formula & space group & case & theory & remark & calculated minimum direct band gap [eV] & measured \\
\hline
Ba2LaNbO6 & C2/m & uniaxial [001] strain of -1.5% & HSE06@PBE & - & 5.092 & - \\
C & Cmcm & - & PBE0 & - & 5.468 & C (diamond, Fd-3m): smallest direct gap = 7.3 eV (298 K) \\
HfPtSe4 & P2/m & - & rev-vdW-DF2 & doubtful: the gap is so narrow that the bands may be crossed or inverted & 0.465 & - \\
Cs2O3SSc2 & R-3m & in the Cs2Al2SO3 lattice & LDA & - & 3.983 & - \\
O6Pb2SnTi & P4mm & uniaxial [110] strain of +1.2% & PBE & - & 2.057 & - \\
AlO4Ta & Cmmm & - & HSE06@PBE & - & 3.743 & - \\
ordered GaP0.75As0.25 & Cm & - & PBE & - & 1.139 & - \\
CuAu-ordered AlGaN2 & P-4m2 & +2% biaxial strain in the (001) plane & PBEsol & - & 2.701 & - \\